Computed values

r²SCAN+rVV10 gives the (10-11) surface of Nb7Mn6 [R-3m] (12.6 Å film) a work function φ of 4.2 eV. HSE06 gives the tetragonal LaRhGa3 (100) surface [I4mm, #107] (4.3-Å-thick slab) a work function φ of 3.9 eV.